Computed values

PBEsol + Landauer transport gives the asymmetric 60° grain boundary (0 -1 3)/(3 -2 3) in D023 Al3Zr (remark: the same calculation in r2SCAN missed its lab check on pure metals' clean boundaries; a form of nearly equal energy has another resistance) a specific resistance of 2.27 fΩ m², a mean electron reflection probability (incident from the (0 -1 3) grain) of 47.0 %, a mean electron reflection probability (incident from the (3 -2 3) grain) of 50.5 % and a Landauer conductance per area of 0.2148 ×10¹⁵ S/m².